DFT results

According to DFT (r2SCAN), Cu₂Sr₄BaN₄ in P4/ncc has a non-SOC r2SCAN band gap of 0.07 eV.
At the DFT (r2SCAN) level, BiPbRbBr₆ in P3̄1c shows a non-SOC r2SCAN band gap of 3.42 eV.
According to DFT (r2SCAN), zircon-type ThGeO₄ has a non-SOC r2SCAN band gap of 4.71 eV.
At the DFT (r2SCAN) level, NH₆O₂F in Pnma shows a non-SOC r2SCAN band gap of 4.58 eV.
According to DFT (r2SCAN), AgZnGaF6 in P-31c has a non-SOC r2SCAN band gap of 2.53 eV.
At the DFT (r2SCAN) level, C₁₀H₂₂Cl₄N₂Pt in P2₁/c shows a non-SOC r2SCAN band gap of 2.67 eV.
At the DFT (r2SCAN) level, SrZrP₂O₈ in C2/m shows a non-SOC r2SCAN band gap of 4.71 eV.
At the DFT (r2SCAN) level, TaRhO₄ in P2/c shows a non-SOC r2SCAN band gap of 0.98 eV.
According to DFT (r2SCAN), BiCsSeS in R3m has a non-SOC r2SCAN band gap of 1.53 eV.
At the DFT (r2SCAN) level, KAu(SO4)2 in C2/c shows a non-SOC r2SCAN band gap of 1.92 eV.
At the DFT (r2SCAN) level, Ta₃TeIBr₆ in P3m1 shows a non-SOC r2SCAN band gap of 0.91 eV.
At the DFT (r2SCAN) level, Ra₃Te₂Se in P3̄m1 shows a non-SOC r2SCAN band gap of 2.24 eV.
According to DFT (r2SCAN), K3PaGe2Se6 in C2/m has a non-SOC r2SCAN band gap of 1.35 eV.
According to DFT (r2SCAN), SbXe₂F₉ in Cc has a non-SOC r2SCAN band gap of 2.71 eV.
According to DFT (r2SCAN), Na₃H₂Cl in P3̄m1 has a non-SOC r2SCAN band gap of 4.59 eV.
According to DFT (r2SCAN), InGaAl2S6 in C2/c has a non-SOC r2SCAN band gap of 1.84 eV.